First-principles data

r2SCAN run on Sr2BiSb2 (I4/mmm) finished: calculated band gap = 0.0 eV
r2SCAN run on B2O3 (C2) finished: formation energy = -2.5 eV per atom; vs experiment: B2O3 (hexagonal, P3121): formation enthalpy -1272.8 kJ/mol (298 K)
r2SCAN run on HgTa3S6 (P-62m), spin polarisation off finished: volume = 23 Å³ per atom
r2SCAN+U run on Li3MgNbO5 (P-1) finished: formation energy = -2.7 eV per atom
r2SCAN+rVV10 run on KInSn2S6 (P1) finished: formation energy = -0.7 eV per atom
PBE run on Bi8Te3 (R-3m) finished: density = 8.54 g/cm³, energy above competing phases = 4 meV/atom, cohesive energy = 2.61 eV/atom, states at Fermi level = 0.079 per eV per atom
r2SCAN+rVV10 run on AuCl (Ibam) finished: density = 7.92 g/cm³, energy above competing phases = 52 meV/atom, cohesive energy = 2.83 eV/atom; vs experiment: AuCl (I41/amd): density 7.57 g/cm³, cohesive energy 526 kJ/mol (heats of formation)
HSE06 run on TlHgO2Cl (C2/m) finished: formation energy = -0.5 eV per atom
r2SCAN+U run on CoMnO2 (Fd-3m) finished: density = 5.89 g/cm³, energy above competing phases = 12 meV/atom
r2SCAN+U run on LiAlVF6 (P42nm) (remark: the magnetic order is undecided) finished: largest atomic moment = 2.27 μB, magnetisation = 0.00 T, lead of parallel spins over the best other order = 0.0 meV per magnetic atom
r2SCAN run on RbNaSiF6 (P42/mmc) finished: formation energy = -3.3 eV per atom
r2SCAN+rVV10 run on AcOCl (R-3m) finished: magnetic moment = 0.0 μB per atom
r2SCAN run on NaGdO2 (I41/amd) finished: magnetic moment = 0.0 μB per atom
diffusion Monte Carlo on cohesion (with LDA's fixed nodes) run on quartz-type BAsO4 (P3121) finished: cohesive energy by diffusion Monte Carlo = 5.23 eV per atom
r2SCAN+U run on FeIn2AlO6 (P-6m2) finished: volume = 11 Å³ per atom
r2SCAN+rVV10, harmonic run on RbPaSe3 (R-3m), element: Rb finished: lowest optical phonon at Γ (negative if imaginary) by r2SCAN = -15 cm⁻¹, highest phonon at Γ without the LO shift by r2SCAN = 272 cm⁻¹, lowest phonon among the waves that double the cell (negative if imaginary) by r2SCAN = -17 cm⁻¹, most imaginary phonon (negative, or 0 if there is none) by r2SCAN = -17 cm⁻¹, top of the phonon spectrum by r2SCAN = 287 cm⁻¹
r2SCAN run on CeIr2Al5 (Immm) finished: magnetic moment = 0.0 μB per atom
r2SCAN run on MoMn3B4 (Pmn21) finished: magnetic moment = 0.9 μB per atom
r2SCAN run on TiCr2 (P6/mmm), spin polarisation off finished: formation energy = 0.5 eV per atom
PBE run on Li11Si2B3 (Cmmm) finished: density = 1.18 g/cm³, cohesive energy = 2.95 eV/atom, states at Fermi level = 0.27 per eV per atom
r2SCAN run on TiMoB2 (Pmc21) finished: shear modulus = 224 GPa, Young's modulus = 528 GPa
r2SCAN run on pyrochlore Lu2Ru2O7 finished: spin polarisation of a current along its best direction = 0.0 %, largest altermagnetic splitting = 0.00 eV, mean altermagnetic splitting = 0.000 eV, lead of the best altermagnetic order over the best other = 0.0 meV per magnetic atom
PBE run on TlLuSe2 (R-3m) finished: density = 7.81 g/cm³, energy above competing phases = -60 meV/atom, cohesive energy = 4.19 eV/atom
HSE06 run on Tl3TaS4 (I-42d) finished: calculated band gap = 3.1 eV; vs experiment: Tl3TaS4 (I-43m): optical gap 2.6 eV (optical transmittance edge)